Simulation summary

Task: estimate the r2SCAN result for NaLiY2S4 (space group No. 8).
Answer: mean atomic volume 21.4 Å3/atom

Task: estimate the PBE result for xifengite (Fe5Si3) (-2% biaxial strain in the (0001) plane).
Answer: magnetization M 0.91 μB/atom
Experiment gives unstrained Fe5Si3 (D8_8 (Mn5Si3 type), P63/mcm) a saturation moment per atom of 0.606 μB (0 K).

Task: estimate the HSE06@PBE result for CdHgZn3Te5 (space group No. 8) (+2% uniaxial strain along [001]).
Answer: calculated lowest direct bandgap 1.385 eV

Q: What does PBE give for RbCl (space group No. 225) (on the lattice of KCl)?
A: The calculated band-gap energy is 5.55 eV.
In experiments on unstrained RbCl (rocksalt, Fm-3m), the band gap is 8.2 eV (80 K, direct, Γ15(3/2)-Γ1 interband threshold, optical absorption).

Q: What does GFN1-xTB (tight binding) give for ordered Sn0.125Si0.875 (space group No. 146) (-3% biaxial strain in the (11-20) plane)?
A: The mean atomic volume is 19.8 Å3/atom.

Task: estimate the PBEsol result for Sc3TiN4 (space group No. 221) (+3% uniaxial strain along [111], other dimensions held).
Answer: electronic DOS in a window of about ±0.2 eV centered on the Fermi energy 0.166 states/eV per atom, energy relative to the unstrained structure 13.63 meV/atom and stress along the uniaxial loading direction (positive for tension) 13.56 GPa

Q: What does CHGNet 0.3.0 (machine-learned potential) give for AuCu3-type YSn3 (space group No. 221) (-1.2% uniaxial strain along [111])?
A: The softest optical mode frequency at q = 0 (negative if unstable) is -33.17 1/cm.

Task: estimate the PBEsol result for Sn3S2Se (space group No. 164).
Answer: softest optical mode frequency at q = 0 (negative if unstable) 28.73 1/cm

Task: estimate the PBEsol+U result for SrMgNi4O8 (space group No. 119) (spins alternating (100) planes).
Answer: magnetization M 0.00 μB/atom

Task: estimate the PET-OMat-S (machine-learned potential) result for ordered Sn0.25Ge0.75 (space group No. 164) (+1.6% biaxial strain in the (0001) plane).
Answer: energy relative to the unstrained structure 4.946 meV/atom and average in-plane stress (tensile positive) 1.791 GPa

Q: What does PBE give for ordered Sn0.5Si0.5O2 (space group No. 65)?
A: The incompressibility is 222 GPa.

Task: estimate the B3PW91 result for ordered Sn0.25Ge0.125Si0.625 (space group No. 6).
Answer: calculated lowest direct bandgap 1.059 eV

Task: estimate the r2SCAN+rVV10 result for ZnSn3O4 (space group No. 99).
Answer: mean atomic volume 17.0 Å3/atom

Task: estimate the r2SCAN result for Bi3Mn2FeO9 (space group C2/m).
Answer: magnetization M 0.87 μB/atom

Q: What does revPBE+D3 give for a two-dimensional crystal of CaCdCl4 (-3% uniaxial strain in its plane, at right angles to a shortest lattice vector)?
A: The electron affinity χ is 3.97 eV.

Task: estimate the PET-OMat-S (machine-learned potential) result for diamond cubic Si.
Answer: HV (empirical estimate) 9.032 GPa, longitudinal sound speed in the polycrystalline material 8.528 km/s, isotropic aggregate VS 5.118 km/s and Debye temperature from elastic constants 616.7 K
Experiment gives Si (Fd-3m) a microindentation hardness of 1150 kgf/mm², a longitudinal speed of sound of 8.4 km/s (298 K), a transverse speed of sound of 5.84 km/s (approximate) and a Debye temperature of 650 K (diamond, 0 K).

Task: estimate the HSE06@PBE result for ordered Ba0.5Ca0.5F2 (space group No. 123).
Answer: calculated band-gap energy 8.30 eV

Task: estimate the PBE result for MgS (space group No. 186) (at 6 GPa).
Answer: calculated band-gap energy 3.77 eV

Task: estimate the vdW-DF-cx result for Li2FeNiO4 (space group No. 119).
Answer: electronic DOS in a window of about ±0.2 eV centered on the Fermi energy 0.613 states/eV per atom, spin polarisation in the vicinity of the Fermi level -49.29 % and maximum local spin moment 2.758 μB

Task: estimate the MACE-MPA-0 (machine-learned potential) result for ordered Hf0.2Zr0.8Se2 (space group No. 166) (remark: without LO-TO splitting).
Answer: highest phonon wavenumber at q = 0 (without LO–TO splitting) 223 1/cm

Task: estimate the MEAM (force field) result for Mn2FeCo (space group No. 47) (remark: doubtful: it relaxed to a cell whose proportions differ from the given one's by over 8%).
Answer: softest optical mode frequency at q = 0 (negative if unstable) 84.70 1/cm

Q: What does BLYP give for Ta4MoC5 (space group No. 166) (-1.5% biaxial strain in the (10-10) plane)?
A: The calculated band-gap energy is 0.00 eV.

Task: estimate the PBEsol result for c-Na3PS4.
Answer: softest optical mode frequency at q = 0 (negative if unstable) 75.77 1/cm, average high-frequency dielectric constant 4.375, directionally averaged long-wavelength refractive index 2.092 and extraordinary minus ordinary refractive index 0.000

Q: What does LDA (VWN) give for WSeTe (space group No. 187)?
A: The calculated lowest direct bandgap is 0.649 eV.

Task: estimate the HSE06@PBE result for a two-dimensional crystal of ordered WS1.5Se0.5 (-1.5% uniaxial strain along a shortest lattice vector) (remark: doubtful).
Answer: ionization energy 5.49 eV

Q: What does PBEsol give for CoAgCu2 (space group No. 25) (+1.6% uniaxial strain along [001])?
A: The lattice constant a is 2.549 Å, the length of lattice vector b is 4.210 Å, the c lattice constant is 4.708 Å, the mass density is 9.661 g/cm3, the avg. NN distance rNN is 2.526 Å and the shortest Co–neighbor distance in the first coordination shell is 2.529 Å.

Q: What does GW (G0W0@PBEsol) give for GeSi2O6 (space group No. 5)?
A: The calculated band-gap energy is 7.42 eV.

Task: estimate the PET-OMat-S (machine-learned potential) result for PdRuSi2 (space group No. 11).
Answer: mean atomic volume 14.3 Å3/atom

Q: What does r2SCAN give for Sr2ZrSnO6 (space group No. 87) (+1.5% biaxial strain in the (001) plane)?
A: The calculated lowest direct bandgap is 4.660 eV.

Q: What does PBEsol give for ordered In0.5Al1.5O3 (space group No. 146)?
A: The me* is 0.36 m0.

Q: What does SCAN give for Ta5TiN3 (space group No. 8)?
A: The calculated band-gap energy is 0.00 eV.

Task: estimate the CHGNet 0.3.0 (machine-learned potential) result for Sn3SSeTe (space group No. 107) (+2% biaxial strain in the (100) plane).
Answer: energy relative to the unstrained structure 0.938 meV/atom and average in-plane stress (tensile positive) 0.217 GPa